{"formula": "In3Al4As7", "sg": "Cm, #8", "case": "neutral vacant As site (site 5 of 7), 42-atom cell", "xc": "r²SCAN", "mean outward displacement of first-shell atoms from the defect site [Å]": -0.313, "largest displacement of a host atom [Å]": 0.437}
{"formula": "Co2PdNi2", "sg": "R-3m, #166", "xc": "TM", "N(E) within ~0.2 eV of EF [states/eV per atom]": 1.139, "spin polarization near the Fermi level [%]": -70.25, "largest local magnetic moment (spin contribution) [μ_B]": 1.764}
{"formula": "Bi2Te2Se", "sg": "P21/m", "case": "(100) surface, 12.3 Å film", "xc": "optB86b-vdW", "remark": "doubtful: it includes the strain energy of another functional's geometry", "γ_surf [J/m^2]": 0.27}
{"formula": "MoSeTe", "sg": "P63mc, #186", "case": "2D slab, 1 layer", "xc": "r2SCAN+D3(BJ)", "calculated VBM–CBM gap [eV]": 1.39}
{"formula": "ZnAl2Se3Te", "sg": "P1, #1", "case": "neutral vacant Al site (site 2 of 2), 35-atom cell, from the pure elements", "xc": "HSE06", "ΔEf [eV]": 4.72}
{"formula": "GaBN2", "sg": "P3m1, #156", "case": "(11-20) slab, 8.6 Å film", "xc": "AM05", "EA [eV]": 2.82}
{"formula": "4H-NbSe2", "case": "Na atom occupying a Nb lattice site (site 1 of 3), 1 in 16", "xc": "HSE06+D3(BJ)", "remark": "doubtful: the cells may differ in a second way, such as a distortion that only some of them made, so their differences needn't come from the stated change", "ΔE_sub [eV]": 3.13}
{"formula": "CaTi2O4-type MgAl2O4", "case": "Sb atom occupying a Mg lattice site, 1 in 10", "xc": "HSE06", "calculated maximum gap around the Fermi energy [eV]": 3.142, "calculated highest occupied to lowest unoccupied eigenvalue gap [eV]": 1.760, "total magnetization of the cell [μ_B]": 1, "largest local magnetic moment (spin contribution) [μ_B]": 0.202}
{"formula": "Nb2WSi4Ge2", "sg": "C2, #5", "xc": "PET-OMAD-S (machine-learned potential)", "Voigt–Reuss–Hill shear modulus [GPa]": 119.2, "Young's modulus E in the Hill approximation [GPa]": 290.5, "maximum zone-centre phonon frequency ω_max of the modelled cell [cm^-1]": 391.7, "mixing enthalpy with respect to C222 Nb2WSi6 and C222 Nb2WGe6 [meV/atom]": 13.61, "νH": 0.219, "isotropic aggregate VP [km/s]": 6.439}
{"formula": "TiMo4S8Se2", "sg": "Cm, #8", "xc": "r²SCAN", "N(E) within ~0.4 eV of EF [states/eV per atom]": 0.277}
{"formula": "Rb2KOCl", "sg": "Cmcm, #63", "case": "(110) slab, 7.9 Å film", "xc": "optPBE-vdW", "VBM depth below vacuum [eV]": 2.25}
{"formula": "Mo3W3Ir4Ni2", "sg": "Imm2", "xc": "MACE-MPA-0 (machine-learned potential)", "atomic volume [Å³ per atom]": 14.4}
{"formula": "BaWN3", "sg": "C2/m, #12", "xc": "HSE06", "atomic volume [Å³ per atom]": 16.8}
{"formula": "Mo6Cr7", "sg": "R-3m, #166", "case": "(10-11) slab, 4.1 Å film", "xc": "r²SCAN", "remark": "doubtful", "work function [eV]": 4.30}
{"formula": "MgVI4", "case": "neutral vacant I site (next to 1 Mg and 2 V) in a sheet, 36-atom cell", "xc": "HSEsol", "VBM depth below vacuum [eV]": 4.56}
{"formula": "La2Rh", "case": "slab model of the (11-20) surface, about 8 Å thick", "xc": "r²SCAN", "N(E) within ~0.2 eV of EF [states/eV per atom]": 1.151}